- Cu5SbTe2 in I4/mmm, no. 139: HSE06 D(E) averaged from about 0.2 eV below to about 0.2 eV above EF 0.319 states/eV per atom
- ordered Ir3Si0.5Ge0.5 in I-42m, no. 121: PBEsol D(E) averaged from about 0.2 eV below to about 0.2 eV above EF 0.560 states/eV per atom
- Mg2Co3Ga intermetallic in R-3m, no. 166, +2% biaxial strain in the (0001) plane, other dimensions held: PBEsol+SOC D(E) averaged from about 0.2 eV below to about 0.2 eV above EF 0.918 states/eV per atom, maximum local spin moment 1.341 μ_B, maximum on-site orbital magnetic moment (absolute value) 0.096 μ_B
- Y2SbSe in R-3m, no. 166: PBEsol D(E) averaged from about 0.2 eV below to about 0.2 eV above EF 0.384 states/eV per atom, mean Fermi velocity ⟨vF⟩ 6.303 10⁵ m/s
- Be2Pb2BiSb3 (beryllium lead bismuth antimonide) in C2, no. 5: r²SCAN D(E) averaged from about 0.2 eV below to about 0.2 eV above EF 0.114 states/eV per atom
- Ba2SrIn intermetallic in P4/mmm, no. 123: r²SCAN+SOC D(E) averaged from about 0.2 eV below to about 0.2 eV above EF 0.845 states/eV per atom, mean Fermi velocity ⟨vF⟩ 3.014 10⁵ m/s
- V5Si (vanadium silicide) in Cmmm, no. 65: r²SCAN+SOC D(E) averaged from about 0.2 eV below to about 0.2 eV above EF 0.839 states/eV per atom
- Sc2CAs in P63/mmc, no. 194: rev-vdW-DF2 D(E) averaged from about 0.2 eV below to about 0.2 eV above EF 0.254 states/eV per atom
- ordered Ge0.25Si0.75 in R-3, no. 148, -0.5% biaxial strain in the (0001) plane: vdW-DF-C09 D(E) averaged from about 0.2 eV below to about 0.2 eV above EF 0.098 states/eV per atom
- Sn2Si3C3 in Pm, no. 6, on the lattice of Ge2Si3C3: PBEsol D(E) averaged from about 0.2 eV below to about 0.2 eV above EF 0.203 states/eV per atom
- NbWO5 (niobium tungsten oxide) in Amm2, no. 38, on the lattice of RuWO5: HISS+SOC D(E) averaged from about 0.2 eV below to about 0.2 eV above EF 0.186 states/eV per atom
- Ti3Ir2Pd intermetallic in P4/mmm, no. 123: r²SCAN-L D(E) averaged from about 0.2 eV below to about 0.2 eV above EF 1.131 states/eV per atom